| formula | symmetry | case | theory | remark | result |
|---|---|---|---|---|---|
| sinoite (Si2N2O) | - | B–P complex (B_Si–P_Si), charge +1, spin 1/2, about C1 symmetry, nucleus: O with 1 B at 1.43 Å and 1 Si at 1.62 Å, 2.47 Å from the atom with the most spin | DD-PBE0 on HSE06 geometries | not fully relaxed | isotropic hyperfine parameter a for ¹⁷O -10.8 MHz; axial component of the ¹⁷O hyperfine tensor, (A∥ − A_iso)/2 -8.22 MHz; ¹⁷O quadrupolar coupling constant C_Q -6.85 MHz; Voronoi atomic spin population ρ 0.044 electrons |
| single interstitial K atom in a-Ta3N5 | - | for q = +1, averaged over cells with only the lowest-energy site of each counted | r²SCAN | this method missed its lab check; a learned potential made the glass | shortest K–X distance (X = any atom) 2.50 angstrom |
| loss of H⁺ and H2O from aqueous [As(C6H4O2)(OH)4]⁻ to give [AsO3(C6H5O2)]²⁻ | - | ligand, in any protonation state: catecholate | r2SCAN-D4/SMD//B3LYP-D4 with no outer waters and a literature proton hydration energy | the same calculation in ωB97M-V/SMD missed its lab check; the method's mean absolute error on like measurements is 4.0 log units | pK_a at 25 °C 14.2 |
| non-crystalline Ga-Zn oxide of metal composition Ga:Zn = 1:1 | - | H atom (neighbours Ga at 1.65 Å (which has 2 O), Zn at 1.73 Å (3 O); nearest O at 2.62 and 2.63 Å) at an O vacancy holding one H (charge -1; as H on metal; the missing O was bonded to 2 Ga and 1 Zn; nearest metals Ga at 1.2 Å, Ga at 1.7 Å, Zn at 2.7 Å, Ga at 3.5 Å and Zn at 3.6 Å) | HSE06 on r2SCAN geometries | such values missed their lab check, which had only other elements; a learned potential made the glass; metals trap two of the electrons | NQCC C_Q for ²H 0.082 MHz; electric field gradient asymmetry parameter 0.25 |
| diamond-cubic Ge | - | Bi–Ga complex (Bi_Ge–Ga_Ge), at the measured lattice, charge 0, atom: Bi with 1 Ga at 2.68 Å and 3 Ge at 2.68 Å, part of the defect | r2SCAN ΔSCF | such values missed their lab check, which had only other elements; one k-point can split like atoms by about 0.3 eV; the frozen core may make Bi's shifts too large | Bi 4f XPS chemical shift vs. Bi on the Ge site (q = +1) -0.44 eV; Bi 4f initial-state CLS vs. Bi_Ge (q = +1) -0.45 eV; core-hole screening contribution to the Bi 4f binding-energy shift with respect to substitutional Bi_Ge with charge +1 0.01 eV |
| Hf–O bond cleavage by HCl in the hafnium silicate cluster model HfF3-OSi(OH)3 in aqueous solution | - | extra explicit H2O: 3, etchant: 1 mol/L, preassociated, pathway: metal binds incoming ligand first | ωB97M-V/C-PCM//B3LYP-D4 | this method missed its lab check; the metal has fewer neighbors than in many solids, so may react far more easily than its film; the metal may hold too few waters; ωB97M-V's barriers on metals are below measured ones; forms with a further bridge, which can be much lower, were left out | overall free-energy barrier ΔG‡ (25 °C, largest climb from the reactants or any earlier minimum) 43.2 kJ mol⁻¹; log₁₀(k_TST/s⁻¹) per bond (25 °C, [preassociated etchant] = 1 M) 5.2 |
| bilayer of PtSSe (S-Pt-Se from the bottom) sliding from AbC AcB to AbC BaC stacking | - | bottom-up stacking notation, uppercase anions | HSE06-D3(BJ) on r2SCAN+rVV10 geometries | not checked against measurements | shift in the vacuum electrostatic potential step, Δ(V_above − V_below) -184.4 mV; switchable out-of-plane polarization P_2D (half the absolute change in dipole per area) 0.816 pC/m |
| zinc-blende GaAs | - | Ga–Te complex (Ga_As–Te_As), charge 0, spin 1/2, about Cs symmetry, nucleus: As with 4 Ga at 2.46 to 2.47 Å, 3.99 Å from the atom with the most spin | r2SCAN on HSE06 geometries | - | quadrupole coupling constant e²qQ/h of ⁷⁵As 18.2 MHz; Voronoi atomic spin population ρ 0.062 electrons |
| wurtzite ZnO | #186 | Sb substituting for Zn (Sb_Zn), charge state +2, 1 unpaired electron, free-carrier scattering neglected, defect concentration 1 × 10²⁰ cm⁻³, T = 300 K, RTA | PBEsol (partly with r2SCAN force constants) + T-matrix and Boltzmann transport | the same calculation in r2SCAN missed its lab check on dopants that give free carriers; the defect's scattering is probably a little low; leaves out scattering by the defect's spin or reorientation | frequency at which the cumulative κ_L reaches 50% of its total 2.3 THz; phonon mean free path at 50% cumulative thermal conductivity 35 nm |
| HfO2/Si(001) | - | O atom (bonded to 2 Si at 1.62 to 1.70 Å with an angle of 133°; 1.6 Å from the defect's centre; 0.1 Å into the Si from the interface) at a Si dangling bond (backed by two Si and one O) (charge +1; 0.9 Å into the Si from the interface) in a stack | r2SCAN ΔSCF on HSE06 geometries | atoms' shifts narrowly missed their lab check; one small model of the interface | E_B(O 1s, with defect) − E_B(O 1s, same atom without defect) 0.47 eV |
| BN | #216 | interstitial Ti (Ti_i), charge-neutral | HSE06 (partly with r2SCAN force constants) + T-matrix | not checked against measurements; from a small supercell, whose images affect the defect strongly | f_res,min from the phonon scattering phase shifts, sharp or broad resonance 8.5 THz |
| bare Rh(111) | - | band of the C-C stretch of CH bonded to two C and Rh (mixed with the bend of CH bonded to two C and Rh; skeletal bend at CH bonded to two C and Rh; the 3rd highest in wavenumber of 3 such; one mode per cell) at the reacting site after the step RuCp2 → Ru(C5H5)* + C5H5*, 1.0 nm² cell | GGA-PBEsol | not checked against measurements; the product may have lower forms | surface-normal component of the infrared intensity per cell 0.0 km/mol |
| gaseous Mo(vtms)(CO)5 | - | name: pentacarbonyl(vinyltrimethylsilane)molybdenum | G0W0@ωB97X-D3(BJ)//ωB97X-D3(BJ) | not checked against measurements | vertical ionization energy from occupied level 1 (counted from the HOMO, degenerate levels as one) 7.7 eV; vertical ionization energy from occupied level 2 (counted from the HOMO, degenerate levels as one) 8.0 eV; vertical ionization energy from occupied level 3 (counted from the HOMO, degenerate levels as one) 10.5 eV; vertical ionization energy from occupied level 4 (counted from the HOMO, degenerate levels as one) 11.1 eV; vertical ionization energy from occupied level 5 (counted from the HOMO, degenerate levels as one) 11.4 eV; vertical ionization energy from occupied level 6 (counted from the HOMO, degenerate levels as one) 13.6 eV |
| c-Si | - | Si self-interstitial (Si_i), μ_tot(q = +1) = 1 μB, μ_tot(q = 0) = 0 μB, q = +1 in a metastable atomic configuration | HSE | one charge is never the lowest (negative U) | ΔQ (+1/0) 5.32 amu^½ Å; maximum ionic displacement between the +1 and 0 charge states 0.82 angstrom |
| gas-phase oxygen transfer Cu(hfac) + N2O → CuO(hfac) + N2 | - | hfac: hexafluoroacetylacetonate | PBE0-D3(BJ) on a saddle from the learned potential OrbMol-v2 | not checked against measurements; DFT didn't confirm this saddle; a far lower saddle may exist | relative electronic energy of the TS of elementary step 1 of 2, triplet path, referenced to infinitely separated reactants 134.3 kJ mol⁻¹ |
| reaction Rh(CH2CHCH2)(CO)2* → Rh(CH2CHCH2)(CO)* + CO* on Si-terminated MnP-type RhSi(011) (axes b < a < c) precovered with 7.6 Cl per nm² | - | slab area 1.58 × 10⁻¹⁴ cm² per cell | rev-vdW-DF2 | this method missed its lab check on clean surfaces' barriers; the layer rearranges into a higher form than its reference, and a lower one may exist; the clean surface's value is doubtful | transition-state destabilisation relative to the clean surface, both energies referenced to the gas (positive = less stable) 1.31 eV |